Calculated properties

orthorhombic NbTaSc2N4O2 [Amm2, orthorhombic] was studied in DFT-r2SCAN, where its alloy formation enthalpy from the Cmmm parent compounds ScNbN2O and ScTaN2O equals 0.222 meV atom⁻¹.